| Compound | Symmetry | System | Functional | Result | experiment |
|---|---|---|---|---|---|
| ZrVO3(PO4) | No. 148 | - | r²SCAN | clamped-ion dielectric permittivity ε(∞) 3.42; wavenumber of the softest optical phonon 29 cm-1; highest phonon frequency at Γ with the non-analytical term correction 1228 cm-1; largest principal component of the Born dynamical charge on zirconium 7.57 e; refractive index for light polarised along the slowest principal axis 1.85 | - |
| CsAu(OH)2 | No. 1 | - | HSE | theoretical E_g^dir 5.09 eV; theoretical SOC-corrected band gap 4.66 eV | - |
| Li3(CN2)(OCN) | No. 156 | - | HSE | theoretical band gap 4.20 eV | - |
| Rh-Pt-Cu compound Rh3Pt4Cu2 | No. 164 | - | GGA-PBEsol | crystal density 16.25 g/cc; DOS at the Fermi level 1.37 per eV per atom | - |
| Se2S | No. 5 | - | r2SCAN, averaged at 300 K | mean hole effective mass m_h* 0.43 m_e | - |
| Cs2TlBiF6 (cesium thallium bismuth fluoride) | No. 148 | - | r2SCAN+rVV10 | theoretical band gap 3.38 eV | - |
| KGe2SiP3 | No. 26 | - | r2SCAN+rVV10 | net spin moment 0.00 Bohr magnetons per atom | - |
| BaSn2I6 | R-3m | - | r2SCAN+rVV10 | vertical energy spacing from the valence band edge to the next band below 0.32 eV; smallest vertical gap to the next band up among states near the conduction band edge 0.08 eV; smallest energy separation to the next band among states near the valence band maximum 0.17 eV; mean effective mass m* of the heavier charge carrier 1.57 m_e; average effective mass m* of the heavier charge carrier relative to that of the lighter one 3.61 | - |
| Rb2Bi2S3F2 | No. 12 | - | r2SCAN+rVV10 | net spin moment 0.00 Bohr magnetons per atom | - |
| YCuS2 | Pnma | - | r²SCAN | electron effective mass in the lightest direction 0.369 m_e; m*_e along the heaviest axis 4.596 m_e; electron DOS mass 2.716 m_e; vertical energy gap from the conduction band edge to the next band up 0.13 eV; minimum eigenvalue of the hole effective-mass tensor 0.877 m_e; highest hole effective mass in any crystal direction 2.689 m_e | - |
| AcTh2N3 (actinium thorium nitride) | No. 71 | - | GGA-PBEsol | average volume per atom 17.9 Å³ per atom | - |
| Na2Zr(O2)3 | No. 157 | - | r²SCAN | average volume per atom 13.5 Å³ per atom | - |
| post-aragonite BaCO3 | - | - | r²SCAN | clamped-ion dielectric permittivity ε(∞) 3.06; wavenumber of the lowest optical phonon at the Γ point 82 cm-1; highest phonon frequency at Γ with the non-analytical term correction 1537 cm-1; lowest polar phonon frequency 98 cm-1; zero-frequency birefringence 0.72 | - |
| NaBeF3 (sodium beryllium fluoride) | No. 14 | - | r2SCAN+rVV10 | crystal density 2.56 g/cc; signed distance to the hull of all other phases (positive above) 26 meV/atom; E_coh 4.87 eV per atom | - |
| SrBiI (strontium bismuth iodide) | No. 129 | wavelength: 633, thickness: 10 | GGA-PBEsol | plasma energy (minimum over polarisation directions) 0.49 eV; width of the transparency window above the lowest plasmon 0.00 eV; reflectivity at 633 nm 59 %; −Re(ε)/Im(ε) at a wavelength of 633 nm 0.00; lightness L* 65; redness (a*) 24 | - |
| A-La2O3 | - | - | HSE | theoretical band gap 5.29 eV | band gap = 6.0 eV |